DFT results

PBEsol run on BaHCl2 in P2/m (remark: doubtful) finished: directionally averaged hole effective mass (harmonic mean) = 1.281 mₑ
optB88-vdW run on LiAgAl2S4 in I-4 finished: directionally averaged hole effective mass (harmonic mean) = 1.621 mₑ
LDA run on Mg2SeI2 in No. 166 finished: directionally averaged hole effective mass (harmonic mean) = 0.562 mₑ
PBEsol run on Na2TaVSe4 in P-6m2 (remark: doubtful: the gap is so narrow that the bands may be inverted) finished: directionally averaged hole effective mass (harmonic mean) = 0.472 mₑ
r2SCAN-L run on ZnInAsSe in R3m finished: directionally averaged hole effective mass (harmonic mean) = 0.113 mₑ
PBEsol run on Ag3AuC4N4S4 in No. 1 finished: directionally averaged hole effective mass (harmonic mean) = 0.940 mₑ, energy relative to the composition-weighted average of AgCNS and AuCNS in their C2/c forms = 2.552 meV per atom
LDA run on InGaSSe in P3m1, sheet, 2 layers finished: directionally averaged hole effective mass (harmonic mean) = 2.961 mₑ
PBEsol run on SrMg4O5 in No. 12 finished: directionally averaged hole effective mass (harmonic mean) = 0.903 mₑ